Simulation summary

diffusion of the pair of substitutional Ta and a vacancy on Si sites in bulk tetragonal MoSi2 / r²SCAN (remark: this method missed its lab check) / migration barrier E$_m$: 1.23 eV
Ti$_2$AlC (P6$_3$/mmc, No. 194), diffusion of interstitial lithium / r²SCAN (remark: not checked against measurements) / in-plane migration barrier, (001) plane: 0.46 eV / E$_m$ (3D), upper bound: 4.42 eV / dissolution energy of Li at the rate-limiting saddle point (reference: bulk lithium): 1.58 eV
TiSi (Pnma, No. 62), diffusion of interstitial rhodium, lattice constants b < c < a / r²SCAN (remark: not checked against measurements) / migration barrier E$_m$ (∥ [010]): 1.47 eV / migration energy for three-dimensional diffusion: 1.63 eV / dissolution energy of Rh at the rate-limiting saddle point (reference: bulk rhodium): 4.06 eV
sinoite (Si$_2$N$_2$O), diffusion of interstitial tungsten, path: the lowest for long-range travel along one line, charge +2 / HSE (remark: a change of spin could lower the barrier; not checked against measurements) / diffusion barrier: 0.98 eV / ΔV$_m$ (> 0 if the migration barrier rises under compression): 3.5 Å3
Zr (P6$_3$/mmc, No. 194), scandium diffusion via vacancies, replacing zirconium, with a zirconium-site vacancy as its partner / RPBE on r2SCAN geometries (remark: not checked against measurements) / in-plane migration barrier, (001) plane: 0.67 eV / E$_m$ (3D), upper bound: 0.71 eV / highest saddle-point energy for solute jumps, relative to the most stable solute–vacancy pair: 0.67 eV / vacancy–solute binding energy, positive for attraction: 0.00 eV
cubic Y2O3 (Ia-3), As migration by the interstitial mechanism, path: the lowest for long-range travel, charge +3 / HSE (remark: not checked against measurements) / diffusion barrier: 2.11 eV / ΔV$_m$ (> 0 if the migration barrier rises under compression): 6.4 Å3 / rate of change of the diffusion barrier with equibiaxial tensile strain in the (001) plane, lowest value over orientations: -149 meV/% / maximum ∂E$_m$/∂ε$_{biax}$ over orientations, (001) plane, tensile strain positive: -16 meV/% / (∂E$_m$/∂ε)_min over orientations, uniaxial stress along [110], tension positive: -107 meV/% / highest change in migration barrier per unit tensile strain over all orientations, uniaxial stress along [110]: 51 meV/%
diffusion of the pair of substitutional Sb and a vacancy on Si sites along the coincidence interface of C54 TiSi2(001) with Si-terminated 3C-SiC(111), interface built from 3 and 7 surface cells respectively, rotated 10.7° relative to each other, SiC strain components 1.6% and 1%, shortest cell edge a and longest c / r²SCAN (remark: this method missed its lab check; an idealized interface) / ΔE$_m$ ([110]): 1.91 eV / in-plane migration barrier perpendicular to [110]: 1.91 eV / minimum migration barrier over directions, relative to the bulk value: 1.02 eV / migration barrier in the easiest direction minus the bulk's, plus the segregation energy: -1.06 eV
wurtzite BeO, diffusion of interstitial antimony, path: the lowest for long-range travel within one plane, charge -1 / HSE (remark: not checked against measurements) / diffusion barrier: 1.30 eV
W$_2$C (P$\bar{3}$1m, No. 162), indium diffusion via vacancies, replacing tungsten, with a tungsten-site vacancy as its partner / r²SCAN (remark: not checked against measurements; activation energies built on it missed their lab check) / in-plane migration barrier, (001) plane: 3.63 eV / E$_m$ (3D), upper bound: 3.90 eV / highest saddle-point energy for solute jumps, relative to the most stable solute–vacancy pair: 3.63 eV
diffusion of the pair of substitutional P and a vacancy on Si sites in bulk C54 TiSi2 / r²SCAN (remark: this method missed its lab check) / migration barrier E$_m$: 0.61 eV
Nb$_2$N (P$\bar{3}$1m, No. 162), hafnium diffusion via vacancies, replacing niobium, with a niobium-site vacancy as its partner / RPBE on r2SCAN geometries (remark: not checked against measurements; activation energies built on it missed their lab check) / in-plane migration barrier, (001) plane: 3.00 eV / E$_m$ (3D), upper bound: 3.58 eV / highest saddle-point energy for solute jumps, relative to the most stable solute–vacancy pair: 2.84 eV
diffusion of the pair of substitutional Al and a vacancy on Si sites along the (114)[1-10] symmetric tilt grain boundary in C11b WSi2 / r²SCAN (remark: not checked against measurements) / ΔE$_m$ ([1$\bar{1}$0]): 1.80 eV / ΔE$_m$ ([22$\bar{1}$]): 3.13 eV / minimum migration barrier over directions, relative to the bulk value: 1.14 eV / migration barrier in the easiest direction minus the bulk's, plus the segregation energy: -0.86 eV